GGA-PBEsol predicts that zinc at the gallium position (Zn_{Ga}) (site 2 of 2) in AgGa2Se4 (space group I-4) (1/10 substitution) has a lattice parameter a of 5.534 Å, a lattice parameter c of 10.89 Å, an average nearest-neighbor distance at the 4-coordinate dopant site of 2.446 Å and an atomic volume change ΔΩ/Ω_0 of -0.739 %.